Computed values

Within PBEsol + Landauer transport, the asymmetric 33.6° grain boundary (-2 -13 5)/(-3 -3 2) (Σ33) in CsCl-type IrAl (remark: the same calculation in r2SCAN missed its lab check on pure metals' clean boundaries; a lower structure may exist; a form of nearly equal energy has another resistance; may not be converged) is found to have a specific resistance of 7.71 fΩ m², a mean electron reflection probability (incident from the (-2 -13 5) grain) of 71.9 %, a mean electron reflection probability (incident from the (-3 -3 2) grain) of 71.2 % and a Landauer conductance per area of 0.09274 ×10¹⁵ S/m².

Within LAK + Landauer transport, the Σ41 (540)[001] symmetric tilt grain boundary in rock-salt TiN (remark: the same calculation in r2SCAN missed its lab check on pure metals' clean boundaries; a lower structure may exist) is found to have a specific resistance of 0.636 fΩ m², a mean electron reflection probability of 44.5 % and a Landauer conductance per area of 0.6993 ×10¹⁵ S/m².

the fcc Cu(111) / 3 atomic planes of Ta-terminated WC-type TaN(0001) / fcc Cu(111) junction (bottom-up layer order, 4:3:4 surface meshes in the common cell, largest strain 0.4%, in-plane misorientation of close-packed rows 30° between layers 1 and 2 and 30° between layers 2 and 3, twinned electrodes) was studied in r²SCAN + Landauer transport (remark: this method missed its lab check on sharp joins of pure metals; an idealized interface), where its specific resistance equals 1.91 fΩ m², its mean electron reflection probability equals 68.1 % and its Landauer conductance per area equals 0.3573 ×10¹⁵ S/m².

the fcc Cu(111) / bcc Mo(001) junction (listed bottom to top, common cell with 9:5 surface unit cells, peak strain 1.1%, successive crystals' close-packed directions rotated 16°) was studied in r²SCAN + Landauer transport (remark: this method missed its lab check; an idealized interface; it has moments that may be an artifact), where its specific resistance equals 0.816 fΩ m², its mean electron reflection probability (incident from the lower Cu) equals 46.3 %, its mean electron reflection probability (incident from the upper Mo) equals 51.4 % and its Landauer conductance per area equals 0.5983 ×10¹⁵ S/m².

Within PBEsol + Landauer transport, the Σ57 (227)[1-10] symmetric tilt grain boundary in CsCl-type RhAl (remark: the same calculation in r2SCAN missed its lab check on pure metals' clean boundaries) is found to have a specific resistance of 2.41 fΩ m², a mean electron reflection probability of 52.3 % and a Landauer conductance per area of 0.2172 ×10¹⁵ S/m².

the Σ13 (320)[001] symmetric tilt grain boundary in bcc Nb was studied in LAK + Landauer transport (remark: the same calculation in r2SCAN missed its lab check), where its specific resistance equals 0.516 fΩ m², its mean electron reflection probability equals 48.9 % and its Landauer conductance per area equals 0.9488 ×10¹⁵ S/m².

Within PBEsol + Landauer transport, the asymmetric 52.2° grain boundary (3 -4 0)/(2 -11 10) (Σ75) in bcc Ta (remark: the same calculation in r2SCAN missed its lab check; may depend on the cell's size; may not be converged) is found to have a specific resistance of 0.747 fΩ m², a mean electron reflection probability (incident from the (3 -4 0) grain) of 56.9 %, a mean electron reflection probability (incident from the (2 -11 10) grain) of 56.8 % and a Landauer conductance per area of 0.7608 ×10¹⁵ S/m².

the symmetrical Σ = 13 (431)[-111] tilt boundary in f.c.c. iridium was studied in PBEsol + SOC + Landauer transport (remark: the same calculation in r2SCAN missed its lab check), where its specific resistance equals 0.658 fΩ m², its mean electron reflection probability equals 55.8 % and its Landauer conductance per area equals 0.8480 ×10¹⁵ S/m².

Within r²SCAN + Landauer transport, the a fault with a vector of about [0.44 -0.38 0.5], which began as the Al-rich antiphase boundary on (2 1 0) with displacement vector 1/2[1 -1 1] in CsCl-type OsAl (remark: this method missed its lab check on pure metals' clean boundaries; it slid to another displacement vector as it relaxed) is found to have a specific resistance of 2.07 fΩ m², a mean electron reflection probability of 73.5 % and a Landauer conductance per area of 0.3557 ×10¹⁵ S/m².

the Σ43 (556)[1-10] symmetric tilt grain boundary in bcc W was studied in r²SCAN + Landauer transport (remark: this method missed its lab check; may not be converged), where its specific resistance equals 1.23 fΩ m², its mean electron reflection probability equals 50.9 % and its Landauer conductance per area equals 0.4141 ×10¹⁵ S/m².

Within PBEsol + Landauer transport, the asymmetric 24.2° tilt grain boundary about [0001], (8 -9 1 0)/(2 -1 -1 0) in hcp Ru (remark: the same calculation in r2SCAN missed its lab check) is found to have a specific resistance of 0.753 fΩ m², a mean electron reflection probability (incident from the (8 -9 1 0) grain) of 50.6 %, a mean electron reflection probability (incident from the (2 -1 -1 0) grain) of 53.3 % and a Landauer conductance per area of 0.6896 ×10¹⁵ S/m².

the 56° asymmetrical (-1 1 -10)//(1 0 1) boundary in C11b-structured MoSi<sub>2</sub> was studied in PBEsol + Landauer transport (remark: the same calculation in r2SCAN missed its lab check on pure metals' clean boundaries; a form of nearly equal energy has another resistance; sensitive to the cell, as the crystal has few channels), where its specific resistance equals 18.2 fΩ m², its mean electron reflection probability (incident from the (-1 1 -10) grain) equals 73.6 %, its mean electron reflection probability (incident from the (1 0 1) grain) equals 71.4 % and its Landauer conductance per area equals 0.03985 ×10¹⁵ S/m².

the N-terminated rock-salt TiN(111) / bcc W(110) junction (listed from the bottom up, matched at 9:10 surface cells, strained by up to 0.9%, close-packed rows parallel) was studied in PBEsol + SOC + Landauer transport (remark: the same calculation in r2SCAN missed its lab check on sharp joins of pure metals; an idealized interface), where its specific resistance equals 1.59 fΩ m², its mean electron reflection probability (incident from the lower TiN) equals 71.3 %, its mean electron reflection probability (incident from the upper W) equals 49.5 % and its Landauer conductance per area equals 0.3795 ×10¹⁵ S/m².

the asymmetric 43.2° grain boundary (5 -8 4)/(-10 -2 1) (Σ35) in CsCl-type RuAl was studied in r²SCAN + Landauer transport (remark: this method missed its lab check on pure metals' clean boundaries; a form of nearly equal energy has another resistance), where its specific resistance equals 1.50 fΩ m², its mean electron reflection probability (incident from the (5 -8 4) grain) equals 67.6 %, its mean electron reflection probability (incident from the (-10 -2 1) grain) equals 65.4 % and its Landauer conductance per area equals 0.4444 ×10¹⁵ S/m².

the Σ3 (771)/(113)[1-10] asymmetric tilt grain boundary in fcc Al was studied in PBEsol + Landauer transport (remark: the same calculation in r2SCAN missed its lab check), where its specific resistance equals 0.219 fΩ m², its mean electron reflection probability (incident from the (771) grain) equals 22.7 %, its mean electron reflection probability (incident from the (113) grain) equals 26.2 % and its Landauer conductance per area equals 1.120 ×10¹⁵ S/m².

Within PBEsol + Landauer transport, the bcc Mo(110)/TaN(111)/bcc Mo(110) junction with 3 atomic layers of Ta-terminated rock-salt TaN (bottom/middle/top, surface cell ratio 6:5:6, ε<sub>max</sub> = 0.9%, in-plane rotation of close-packed rows between adjacent crystals 19° (lower interface), 19° (upper interface)) (remark: the same calculation in r2SCAN missed its lab check on sharp joins of pure metals; an idealized interface) is found to have a specific resistance of 1.57 fΩ m², a mean electron reflection probability of 65.8 % and a Landauer conductance per area of 0.4185 ×10¹⁵ S/m².

Within PBEsol + Landauer transport, the L12 Al3Sc(111) / 4 atomic planes of bcc Ta(110) / L12 Al3Sc(111) junction (bottom-up layer order, 4:15:4 surface meshes in the common cell, largest strain 4%, in-plane misorientation of close-packed rows 22° between layers 1 and 2 and 22° between layers 2 and 3, crystal axes of the two leads aligned) (remark: the same calculation in r2SCAN missed its lab check on sharp joins of pure metals; an idealized interface) is found to have a specific resistance of 2.41 fΩ m², a mean electron reflection probability of 57.2 % and a Landauer conductance per area of 0.2373 ×10¹⁵ S/m².

Within LAK + Landauer transport, the Σ51 (551)[1-10] symmetric tilt grain boundary in CsCl-type NiAl (remark: the same calculation in r2SCAN missed its lab check on pure metals' clean boundaries; may depend on the cell's size) is found to have a specific resistance of 0.487 fΩ m², a mean electron reflection probability of 33.6 % and a Landauer conductance per area of 0.6888 ×10¹⁵ S/m².

the hcp Ru(0001) / one sheet of 2H-TaS2 / hcp Ru(0001) junction (listed from the bottom up, matched at 13:9:13 surface cells, strained by up to 1.3%, each crystal's close-packed rows turned from the last one's by 14° then 14°, taking the sheet's zigzag rows) was studied in r²SCAN + Landauer transport (remark: this method missed its lab check on sharp joins of pure metals; an idealized interface), where its specific resistance equals 6.01 fΩ m², its mean electron reflection probability equals 91.0 % and its Landauer conductance per area equals 0.1514 ×10¹⁵ S/m².

the Σ83 (119)[1-10] symmetric tilt grain boundary in rock-salt HfN was studied in LAK + Landauer transport (remark: the same calculation in r2SCAN missed its lab check on pure metals' clean boundaries; may depend on the cell's size), where its specific resistance equals 1.70 fΩ m², its mean electron reflection probability equals 64.6 % and its Landauer conductance per area equals 0.3808 ×10¹⁵ S/m².

Within LAK + Landauer transport, the Σ19 (532)[-111] symmetric tilt grain boundary in fcc Cu (remark: the same calculation in r2SCAN missed its lab check) is found to have a specific resistance of 0.167 fΩ m², a mean electron reflection probability of 15.9 % and a Landauer conductance per area of 0.9514 ×10¹⁵ S/m².

the bcc W(110)/B20 CoSi(001) interface (listed bottom to top, common cell with 8:3 surface unit cells, peak strain 1.9%, successive crystals' close-packed directions rotated 10°) was studied in LDA + Landauer transport (remark: the same calculation in r2SCAN missed its lab check on sharp joins of pure metals; an idealized interface; sensitive to the cell, as the crystal has few channels; its magnetic state is unsure), where its specific resistance equals 20.0 fΩ m², its mean electron reflection probability (incident from the lower W) equals 95.9 %, its mean electron reflection probability (incident from the upper CoSi) equals 52.4 % and its Landauer conductance per area equals 0.03715 ×10¹⁵ S/m².

Within PBEsol + Landauer transport, the fcc Cu(111) / Nb-terminated A15 Nb3Al(001) junction (listed bottom to top, common cell with 15:3 surface unit cells, peak strain 1.7%, successive crystals' close-packed directions rotated 16°) (remark: the same calculation in r2SCAN missed its lab check on sharp joins of pure metals; an idealized interface; may not be converged) is found to have a specific resistance of 1.27 fΩ m², a mean electron reflection probability (incident from the lower Cu) of 61.1 %, a mean electron reflection probability (incident from the upper Nb3Al) of 49.5 % and a Landauer conductance per area of 0.4339 ×10¹⁵ S/m².

a contact between two (110) faces of WSi<sub>2</sub> in the C11b structure separated by 15.5 oxygen atoms per square nanometre (layers listed bottom to top, close-packed directions aligned) was studied in r²SCAN + Landauer transport (remark: this method missed its lab check on sharp joins of pure metals; an idealized interface; sensitive to the cell, as the crystal has few channels; a lower structure may exist), where its specific resistance equals 93.5 fΩ m², its mean electron reflection probability equals 92.3 % and its Landauer conductance per area equals 0.009880 ×10¹⁵ S/m².